- Ca2NiPt3Al4 (P-4m2): DFT-r2SCAN g(E_F) 0.49 per eV per atom
- TaNb2VSe8 (R3m): r2SCAN+rVV10 magnetic moment on the tantalum atom 0.39 Bohr magnetons, magnetic moment on the vanadium atom 1.14 Bohr magnetons
- Ba5SrBi4 (C2/m): r2SCAN+rVV10 calculated band-gap energy 0.00 eV
- C11H11IN2O2 (P-1): r2SCAN+rVV10 hole effective mass along a direction 24° from [01−1] 1.3 m₀, m* of holes at 29° from the normal to (100) 6.2 m₀
- Li4IrO5 (I4/m): r2SCAN shifted to the HSE06 gap calculated onset energy in excess of the band gap E_g 0.00 eV, direct-transition absorption onset at α = 10 × 10⁴ cm⁻¹ 1.96 eV, α_dir(589 nm) 32 per μm, η_max of an ideal 0.5 μm thick solar cell (direct transitions only) 25.1 %
- SiBiP (P3m1): r2SCAN+rVV10 plasma frequency 5.53 eV, Fermi-surface rms average of v_F 14.0 ×10⁵ m/s, resistivity–mean free path product (ρλ) 22.6 ×10⁻¹⁶ Ω m², lowest plasma frequency ω_p 0.38 eV, Drude plasma energy (maximum over directions) 6.76 eV, resistivity scaling figure of merit ρλ for the best axis 15.1 ×10⁻¹⁶ Ω m²
- V2ZnAl (P4/mmm): DFT-r2SCAN reflectivity for light of wavelength 450 nm 57 %, reflectivity for light of wavelength 550 nm 53 %, reflectivity for light of wavelength 633 nm 53 %, reflectivity for light of wavelength 650 nm 53 %
- Nb2VW3Mo6 (Immm): DFT-r2SCAN formation energy per atom -0.07 eV per atom
- La6As5Se (C2/m): r2SCAN+rVV10 centre of gravity of the occupied As 4p states with respect to the Fermi energy -2.27 eV, per-atom electron population of the occupied Se(4p) states 4.5, centre of gravity of the occupied Se 4p states with respect to the Fermi energy -3.91 eV
- BaPd2GeSe4 (I-42m): r2SCAN+rVV10 average Bader volume per Ba atom 25.1 Å3, average Bader volume per Pd atom 22.6 Å3, average Bader volume per Ge atom 15.9 Å3, average Bader volume per Se atom 26.8 Å3
- LaGaAl3 (I4mm): DFT-r2SCAN reflectivity for light of wavelength 450 nm 58 %, reflectivity for light of wavelength 550 nm 58 %, reflectivity for light of wavelength 633 nm 61 %, reflectivity for light of wavelength 650 nm 61 %
- 21R-Ba7Ca2Mn5O20: r2SCAN+U band gap pressure coefficient -10.5 meV/GPa, calculated band gap volume deformation potential 1.00 eV, calculated volume deformation potential of the minimum direct band gap 1.34 eV, volume scaling exponent of the magnetic moment 0.24, inverse volume compressibility 95.1 GPa